First-principles data

Formula, Space group, System, Method, Remark, Surface energy [J/m²]
Fe2CuGe2, "Pmma, orthorhombic", (010)-oriented surface, DFT-r2SCAN, -, 1.45
AcB6, "Pm-3m, cubic", (110)-oriented surface, DFT-r2SCAN, -, 1.92
ScAl7N8, Cm, (023) surface, r2SCAN+rVV10, -, 2.39
HgCd4Te5, "R3m, rhombohedral", (11-26)-oriented surface, DFT-r2SCAN, perhaps lowered by a distortion, 0.36